Simulation summary

| Crystal | Case | Method | Remark | Result |
|---|---|---|---|---|
| C2H4 adsorbed on fluorinated rutile TiO2(110), with 5.2 terminal F and 5.2 bridging F per nm² | coverage 0.87 per nm², intact | RPBE-D3//r2SCAN+rVV10 | not checked against measurements; depends on the slab's thickness; the surface is metastable, as it has a lower form | adsorption energy, negative when adsorption is favourable -0.24 eV |
| Mo(CO)6 adsorbed on amorphous SiO2 with 4.1 OH per nm² | coverage 0.69 per nm², intact | RPA+rSE@PBEsol//r2SCAN+rVV10 | not checked against measurements; one small patch, and a learned potential made the glass; the surface is metastable, as it has a lower form | adsorption energy, negative when adsorption is favourable -0.73 eV |
| atomic F adsorbed on Si(111), with one Cl on each top Si atom | coverage of 0.87 nm⁻² | r2SCAN+rVV10 | not checked against measurements; a bond of the surface opens | adsorption energy, negative when adsorption is favourable -2.92 eV; adsorption energy relative to ½ F₂ -2.05 eV |
| cyclo[CH2CH2CH2CH2CHCH] adsorbed on Si/Ti-terminated C54-TiSi2(131) (axes a < b < c) | - | RPBE//rev-vdW-DF2 | the same calculation in rev-vdW-DF2 missed its lab check | surface binding energy of the adsorbate, E_b (negative if bound) -0.04 eV; formation energy relative to CH₄(g) and H₂(g) 5.98 eV |
| β-Si₃N₄(0001) surface bearing 6.0 NH₂ and 6.0 NH per nm², with adsorbed SF₄ | undissociated, 0.67 molecules/nm² | HSE06-D3//r2SCAN+rVV10 | not checked against measurements | adsorption energy, negative when adsorption is favourable -0.54 eV |
| O₂ adsorbed on a bare CoSi₂(111) slab with a Si-Co-Si surface trilayer | undissociated, 0.91 molecules/nm² | RPBE | not checked against measurements; at best metastable, as a reacted form is lower in r2SCAN+rVV10; a bond of the surface opens | adsorption energy, negative when adsorption is favourable -1.67 eV |
| HNEtMe adsorbed on fluorinated monoclinic HfO2(-111), with 18.3 F per nm² | undissociated, 0.76 molecules/nm² | ωB97M-V//r2SCAN+rVV10 | not checked against measurements; the surface is metastable, as it has a lower form; a bond of the surface opens | adsorption energy, negative when adsorption is favourable -1.59 eV |
| MoF₄ adsorbed on the Mo(321) surface | - | optB88-vdW//rev-vdW-DF2 | the same calculation in rev-vdW-DF2 missed its lab check; some starts fell apart, so it may be short-lived | surface binding energy of the adsorbate, E_b (negative if bound) -5.25 eV; E_form (ref. Mo(s), HF(g), H₂(g)) -5.27 eV |
| InCl3 adsorbed on bare wurtzite ZnO(10-10) | coverage 0.75 per nm², intact | r2SCAN+rVV10 | not checked against measurements; counts from the monomer, though the vapour can be largely dimers | adsorption energy, negative when adsorption is favourable -3.62 eV |
| EtSH adsorbed on fluorinated α-Al2O3(0001), with 15.3 bridging F per nm² | undissociated, 0.73 molecules/nm² | RPA+rSE@PBEsol//r2SCAN+rVV10 | not checked against measurements | adsorption energy, negative when adsorption is favourable -0.24 eV |
| SiMe3F adsorbed on bare Ge(100), with buckled dimers (p(2×2)) | undissociated, 0.78 molecules/nm² | r2SCAN+rVV10 | this method missed its lab check | adsorption energy, negative when adsorption is favourable -0.57 eV |
| Si(nPr)Cl3 adsorbed on hydroxylated monoclinic ZrO2(-111), with 4.5 bridging OH per nm² | undissociated, 0.75 molecules/nm² | rev-vdW-DF2//r2SCAN+rVV10 | not checked against measurements; partly dissociated, with a bond stretched by over 18%; at best metastable, as a reacted form is lower in r2SCAN+rVV10; a bond of the surface opens | adsorption energy, negative when adsorption is favourable -1.64 eV |
| SiH(NMe2)3 adsorbed on bare Ru(0001) | undissociated, 0.99 molecules/nm² | rev-vdW-DF2 | the same calculation in r2SCAN+rVV10 missed its lab check; at best metastable, as a reacted form is lower in r2SCAN+rVV10 | adsorption energy, negative when adsorption is favourable -1.70 eV |
| H₂S on (2×2)-reconstructed GaAs(100) with one H per surface As dimer | undissociated, 0.78 molecules/nm² | r2SCAN+rVV10 | not checked against measurements | adsorption energy, negative when adsorption is favourable -0.31 eV |
| AlCl₂I adsorbed on the Al-terminated θ-CuAl₂(001) surface | - | rev-vdW-DF2 | this method missed its lab check | surface binding energy of the adsorbate, E_b (negative if bound) -1.99 eV; formation energy w.r.t. Al(s) + HCl(g) + HI(g) + H₂(g) -4.89 eV |
| CoCp2 adsorbed on TiN(111), with a full layer of O in the places of the next N | undissociated, 1.08 molecules/nm² | rev-vdW-DF2 | not checked against measurements; an idealized termination | adsorption energy, negative when adsorption is favourable -1.64 eV |
| H2 adsorbed on Ni/Si-terminated NiSi(010) (axes b < a < c) | - | optB88-vdW//rev-vdW-DF2 | the same calculation in rev-vdW-DF2 missed its lab check | surface binding energy of the adsorbate, E_b (negative if bound) -0.05 eV |
| Al(CH3)3 adsorbed on Al-terminated RuAl(100) precovered with 22.3 Ru per nm² | 1.07 nm² cell | RPBE//rev-vdW-DF2 | the same calculation in rev-vdW-DF2 missed its lab check on clean surfaces; the program warned about an electronic state; an adsorbed state may be short-lived; it may split as it lands; the layer is metastable | surface binding energy of the adsorbate, E_b (negative if bound) -2.07 eV; change in E_ads with respect to the pristine surface (positive = less strongly bound) -1.52 eV |
| adsorbed SiH₂I₂ on the Si-terminated (011) facet of IrSi (axes chosen so that b < a < c) | - | rev-vdW-DF2 | this method missed its lab check; some starts fell apart, so it may be short-lived | surface binding energy of the adsorbate, E_b (negative if bound) -0.75 eV; formation energy relative to HI(g), SiH₄(g) and H₂(g) -2.08 eV |
| atomic F adsorbed on bare Pd(111) | coverage 0.95 per nm² | vdW-DF2 | the same calculation in r2SCAN+rVV10 missed its lab check | adsorption energy, negative when adsorption is favourable -3.22 eV; adsorption energy relative to ½ F₂ -2.30 eV |
| SiH₂Cl₂ on GaN(0001) where each top Ga atom carries either NH₂ (three in four) or NH₃ (one in four) | undissociated, 0.95 molecules/nm² | r2SCAN+rVV10 | not checked against measurements; the slab has an unscreened polarization field | adsorption energy, negative when adsorption is favourable -0.38 eV |
| SiHCl3 adsorbed on a free monolayer of MoS2, with one top S in 16 missing | coverage 0.72 per nm², intact | r2SCAN+rVV10 | not checked against measurements | adsorption energy, negative when adsorption is favourable -0.42 eV |
| PH₃ on clean β-Mo₂N(001) | undissociated, 0.69 molecules/nm² | r2SCAN+rVV10 | this method missed its lab check; the surface is metastable, as it has a lower form; at best metastable, as a reacted form is lower in r2SCAN+rVV10 | adsorption energy, negative when adsorption is favourable -1.29 eV |
| CO adsorbed on Si-terminated tetragonal MoSi2(112) precovered with 15.7 Si per nm² | 1.65 nm² cell | rev-vdW-DF2 | this method missed its lab check on clean surfaces; the surface itself rearranges; the layer rearranges into a lower form than its reference; the search may have missed a lower arrangement of the layer; the layer is metastable | surface binding energy of the adsorbate, E_b (negative if bound) -1.02 eV |